DFT results

hydroxylated (-111) surface of monoclinic ZrO₂ with 4.5 bridging OH groups per nm², N atom (bonded to 3 C; one of 2 alike) of intact adsorbed 1,3-dimethylimidazol-2-ylidene, coverage 0.75 per nm² by PBEsol ΔSCF on r²SCAN+rVV10 geometries (remark: not checked against measurements; a bond of the surface opens) -> core-level N 1s binding-energy shift (relative to N bonded to 3 C in gaseous IMe) -0.06 eV
amorphous ZnSnO3, one H2 molecule by r²SCAN+rVV10 (remark: not checked against measurements; a learned potential made the glass; for the intact gas, which may also react with the glass; in some cells one of the path's saddles is unconfirmed, so the barrier may be too low, or a lower path may be missing, or the gas reacts beyond the saddle, or the energy may include a settling of the glass) -> barrier to permeation (highest point of the easiest path through the glass, relative to the free gas, median over 3 cells) 1.66 eV, barrier to permeation with zero-point energy (highest point of the easiest path through the glass, relative to the free gas, median over 3 cells) 1.85 eV
amorphous gallium zinc oxide with an atomic Ga:Zn ratio of 1:5, O atom (bonded to 1 Ga and 3 Zn at 1.93 to 2.16 Å), defect-free, quenched sample 6 by LAK on r²SCAN geometries (remark: such values missed their lab check; a learned potential made the glass; the sign means little, as η is near 1) -> quadrupole coupling C_Q of ¹⁷O 3.83 MHz
La₂O₃(0001) (hexagonal, hydroxylated, 10.0 OH/nm²), O atom (bonded to H and C; donating an H bond to O) of intact adsorbed acetic acid, coverage 0.83 per nm² by r²SCAN on r²SCAN+rVV10 geometries (remark: one of several forms of this termination; the surface is metastable, as it has a lower form; at best metastable, as a reacted form is lower; a bond of the surface opens) -> Bader charge of O (ground state) -1.29 e